{"compound": "BeVGe", "space_group": "Pnma", "method": "DFT (PBE)", "calculated density [g/cm^3]": 6.07, "energy above the lowest-energy combination of other phases [meV per atom]": 82, "cohesive energy [eV/atom]": 4.42, "D(EF) [per eV per atom]": 0.69}
{"compound": "Se (selenium)", "space_group": "I4_1/acd", "method": "DFT (PBE)", "calculated density [g/cm^3]": 2.58, "energy above the lowest-energy combination of other phases [meV per atom]": 47, "cohesive energy [eV/atom]": 2.58, "measured": "Se (P3121): cohesive energy 2.46 eV per atom; Se (phase not stated): density 4.79 g/cm³ (at STP)"}